{"formula": "NbP (niobium phosphide)", "sg": "P-6m2", "xc": "PET-OMAD-S (machine-learned potential)", "E_form [eV/atom]": -1.09}
{"formula": "V2SSe2Te", "sg": "P3m1", "xc": "r²SCAN", "remark": "doubtful: it includes the strain energy of another functional's geometry", "E_form [eV/atom]": -0.73}
{"formula": "ordered Cd0.5Mg0.5Se", "sg": "P3m1", "xc": "LDA", "E_form [eV/atom]": -0.89}
{"formula": "Ni6BSi2", "sg": "P-62m", "xc": "PBEsol", "E_form [eV/atom]": -0.55}